{"compound": "CoBe5", "space_group": "F-43m", "method": "DFT (r2SCAN)", "ρ [g cm⁻³]": 3.61, "formation energy ΔEcp relative to the most competing phases [meV per atom]": 10, "cohesion energy [eV per atom]": 4.10, "density of states at the Fermi level [per eV per atom]": 0.42, "measured": "CoBe5 (phase not stated): density = 3.446 g/cm³ (X-ray density)"}